First-principles data

With B2GP-PLYP-D3(BJ)//ωB97X-D3(BJ), we obtain for the gas-phase ion-pair formation e⁻ + SnF4(NMe3) → SnF4⁻ + NMe3⁺ + e⁻ (remark: not checked against measurements) a thermochemical threshold at 0 K of 6.78 eV.
With ωB97M-V//ωB97X-D3(BJ), we obtain for dissociative electron ionisation of an isolated CoOI molecule giving neutral CoO, I⁺ and 2 outgoing electrons (remark: not checked against measurements; includes a large, rough spin-orbit shift) a thermochemical threshold at 0 K of 12.96 eV.
Calculations on the gas-phase dissociative electron attachment e⁻ + FeCpCl(CO)2 → FeCl(CO)2 + Cp⁻ with PBE0-D3(BJ)//ωB97X-D3(BJ) (remark: not checked against measurements; a ground state's spin is unsure) yield a thermochemical threshold at 0 K of 0.74 eV.
With ωB97M-V//ωB97X-D3(BJ), we obtain for the gas-phase dissociative electron attachment e⁻ + ZnMe(NC4H8) → ZnMe⁻ + NC4H8 (ligand: pyrrolidino) (remark: not checked against measurements) a thermochemical threshold at 0 K of 2.11 eV.
With r2SCAN-D4//ωB97X-D3(BJ), we obtain for the gas-phase dissociative ionization e⁻ + Ge(SMe)4 → Ge(SMe)3 + SMe⁺ + 2 e⁻ (remark: not checked against measurements) a thermochemical threshold at 0 K of 11.99 eV.
With PBE0-D3(BJ)//ωB97X-D3(BJ), we obtain for the gas-phase ion-pair formation e⁻ + Al(tBu) → Al⁺ + tBu⁻ + e⁻ (remark: not checked against measurements) a thermochemical threshold at 0 K of 8.62 eV.
Calculations on the gas-phase dissociative ionization e⁻ + BH2(OtBu) → BH(OtBu) + H⁺ + 2 e⁻ with ωB97M-V//ωB97X-D3(BJ) (remark: not checked against measurements) yield a thermochemical threshold at 0 K of 17.88 eV.
Calculations on the gas-phase dissociative electron attachment e⁻ + Sn(dmamp)2 → Sn(dmamp) + dmamp⁻ (dmamp: 1-dimethylamino-2-methyl-2-propoxo) with PBE0-D3(BJ)//ωB97X-D3(BJ) (remark: not checked against measurements) yield a thermochemical threshold at 0 K of 1.99 eV.
With B2GP-PLYP-D3(BJ)//ωB97X-D3(BJ), we obtain for dissociative electron ionisation of an isolated BaI2 molecule giving neutral BaI, I⁺ and 2 outgoing electrons (remark: not checked against measurements) a thermochemical threshold at 0 K of 13.92 eV.
With PBE0-D3(BJ)//ωB97X-D3(BJ), we obtain for the gas-phase dissociative ionization e⁻ + SH(NMe2) → SH + NMe2⁺ + 2 e⁻ (remark: not checked against measurements; a ground state's spin is unsure; the ion is taken intact, though it has a lower isomer) a thermochemical threshold at 0 K of 11.12 eV.
Calculations on the gas-phase dissociative ionization e⁻ + nBuNH2 → NH2CH2CH2⁺ (rearranged) + C2H5 + 2 e⁻ (parent molecule: butylamine) with CCSD(T)//ωB97X-D3(BJ) yield a thermochemical threshold at 0 K of 9.00 eV.
Calculations on the gas-phase dissociative electron attachment e⁻ + SbH2(tBu) → SbH(tBu)⁻ + H with PBE0-D3(BJ)//ωB97X-D3(BJ) (remark: not checked against measurements) yield a thermochemical threshold at 0 K of 1.56 eV.
With r2SCAN-D4//ωB97X-D3(BJ), we obtain for the gas-phase dissociative electron attachment e⁻ + B(vinyl)Cl2 → BCl2 + C2H3⁻ (remark: not checked against measurements) a thermochemical threshold at 0 K of 4.16 eV.
Calculations on the gas-phase dissociative electron attachment e⁻ + SiMe(OH) → SiMe + OH⁻ with CCSD(T)//ωB97X-D3(BJ) (remark: not checked against measurements) yield a thermochemical threshold at 0 K of 3.47 eV.
With B2GP-PLYP-D3(BJ)//ωB97X-D3(BJ), we obtain for the gas-phase dissociative electron attachment e⁻ + SeHPh → SeH⁻ + Ph (remark: not checked against measurements) a thermochemical threshold at 0 K of 1.13 eV.
With ωB97M-V//ωB97X-D3(BJ), we obtain for the gas-phase dissociative ionization e⁻ + ScCl2Br → ScClBr + Cl⁺ + 2 e⁻ (remark: not checked against measurements) a thermochemical threshold at 0 K of 18.03 eV.